DFT results

[HSE06 ΔSCF on r²SCAN+rVV10 geometries] α-cristobalite SiO2(101) with 4.9 single silanols per nm², C atom (in C6H18HfN3OZn; bonded to 3 H and N; one of 6 alike) of the adsorbed product of the step Zn-O-H* + Hf(NMe2)4 → Zn-O-Hf(NMe2)3* + HNMe2 (earlier: ZnMe2 binds at O-H and loses Me as CH4, then H2O replaces the grafted group's Me with OH, releasing CH4), coverage 0.61 per nm² (remark: not checked against measurements; the product may have lower forms): core-level C 1s binding-energy shift (relative to C bonded to 3 H and N in gaseous Hf(NMe2)4, a mean over 8 such atoms) = 0.66 eV